DFT results

- Au8Ba2Bi3As in Pm, no. 6: MACE-MPA-0 (machine-learned potential) (remark: doubtful: it relaxed to a cell whose proportions differ from the given one's by over 8%) formation energy from the elements -0.3 eV/atom
- KNaBeGeI6 in R3, no. 146: r2SCAN meta-GGA average volume per atom 41 Å^3/atom
- C3S8 in P-1, no. 2, under 3 GPa: PET-OMat-S+D3(BJ) (machine-learned potential) min. optical phonon freq. at Γ (imag. as negative) 55.60 cm^-1
- Pt4CuAl3 in Pmmm, at 1.5 GPa: DFT-LDA density of states within about 0.2 eV of the Fermi energy 0.257 states/eV per atom
- cubic BiO2: rSCAN calculated electronic band gap 0.0 eV [lab value: BiO2 (monoclinic, C2/c): optical gap 2.0 eV (powder, UV-Vis diffuse reflectance)]
- Mg2ScNi9 in R-3m, no. 166: PET-OMat-S (machine-learned potential) compression modulus 143 GPa
- Ir3Zn4 in R-3m, no. 166: HISS average volume per atom 15 Å^3/atom
- BaAgPTe4 in I-4, no. 82: B3LYP calculated electronic band gap 1.6 eV
- ScPd2 in Fd-3m, no. 227: HSE06 hybrid DFT density of states within about 0.2 eV of the Fermi energy 0.459 states/eV per atom
- Sc2AlSi2 in Immm, no. 71: HSE06 hybrid DFT formation energy from the elements -0.8 eV/atom
- HfZrTaSe6 in P3m1, +1% biaxial strain in the (0001) plane: r2SCAN+D3(BJ) out-of-plane strain normal to (0001) -0.447 %
- NbV2C in Cmcm, no. 63: WC (remark: doubtful: it includes the strain energy of another functional's geometry) formation energy from the elements -0.4 eV/atom